{"formula": "Ca₂CoC₄", "sg": "#72", "xc": "r²SCAN", "first-neighbor distance r(C–C) [Å]": 1.29, "Co–C nearest-neighbor distance [Å]": 1.96, "Ca–C nearest-neighbor distance [Å]": 2.52}
{"formula": "Ru₂ZnSi", "sg": "#225", "xc": "r²SCAN", "electronic DOS at the Fermi energy [per eV per atom]": 0.82}
{"formula": "CaMg5Se6", "sg": "C2/m", "xc": "r²SCAN", "Mg–Se nearest-neighbor distance [Å]": 2.67, "Ca–Se nearest-neighbor distance [Å]": 2.87}
{"formula": "Tl₈HfMo₆O₂₄", "sg": "#12", "xc": "r²SCAN", "conduction-band effective mass [m₀]": 4.90}
{"formula": "AgSbCl₄", "sg": "#15", "xc": "r²SCAN+rVV10", "in-plane electron effective mass [m₀]": 0.97, "electron effective mass mn* (density of states) [m₀]": 2.7, "effective density of states in the conduction band at 300 K [cm^-3]": 1.1e+20, "CB1–CB2 separation [eV]": 0.20, "effective mass (holes) [m₀]": 0.79, "hole effective mass parallel to the layers [m₀]": 0.66}
{"formula": "CsNpGeI₆", "sg": "#5", "xc": "r²SCAN+U", "net magnetic moment μ [Bohr magnetons per atom]": 0.44}
{"formula": "MgIrCuIn", "sg": "#216", "xc": "r²SCAN", "volume-normalized absorption cross section of a small nanosphere in water (400–700 nm) [μm²/μm³]": 24, "volume-normalized absorption cross section of a small nanosphere in water (700–1350 nm) [μm²/μm³]": 4.2}
{"formula": "BaMg₃GeN₄", "sg": "#8", "xc": "r²SCAN", "Pugh ratio (K/G)": 1.52, "longitudinal wave speed cL [km s⁻¹]": 6.82, "speed of sound (transverse waves) [km s⁻¹]": 4.04, "mean sound speed [km s⁻¹]": 4.47, "Debye temperature θD [K]": 557, "amorphous limit of the lattice thermal conductivity [W/(m K)]": 1.5}